First-principles data

We ran PBE0@PBE on Vac$_\text{Si}^{×}$ (site 1 of 2) in ordered Ge$_{0.25}$Si$_{0.75}$O$_2$ (C2, no. 5) (24-site supercell) (remark: doubtful) and found that its calculated largest spacing between adjacent energy levels near the Fermi level is 3.186 eV.

When Rb$_2$SeBr$_3$Cl$_3$ (R$\bar{3}$m, no. 166) is calculated with PBE+D3 (remark: doubtful: it includes the strain energy of another functional's geometry), the enthalpy of formation is -1.52 eV per atom.